Calculated properties

| Formula | Symmetry | System | Method | Result |
|---|---|---|---|---|
| titanium (Ti) | #194 | interstitial C at the prismatic ⟨a⟩ edge dislocation, Burgers vector b = 1/3⟨11-20⟩, dislocation line ∥ [0001], glide plane (1-100), defect spacing along the line 9.2 Å | GGA-PBEsol | distance from C to its nearest atom (in the bulk) 2.07 Å; Löwdin charge of C (in the bulk) -0.88 e |
| gold (Au) | #225 | interstitial C at the 1/2⟨110⟩ 60° dislocation, b = 1/2⟨110⟩, line direction ⟨110⟩, slip plane (111), defect spacing of 8.7 Å along the line | GGA-PBEsol | distance from C to its nearest atom (in the bulk) 2.01 Å; Löwdin charge of C (in the bulk) -1.01 e |
| boron arsenide (BAs) | #216 | C on As's site at the As core of the 90° Shockley partial, Burgers vector 1/6⟨112⟩, line along ⟨110⟩, glide plane (111), core structure: glide set, with the double-period reconstruction, one defect per 13.5 Å of line | r²SCAN | distance from C to its nearest atom (at the core, charge -1) 1.66 Å; Löwdin charge of C (at the core, charge -1) -0.32 e; distance of its best site from the core's centre (charge -1) 4.0 Å; excess Voronoi volume of its best site in the clean core (charge -1) -6.0 % |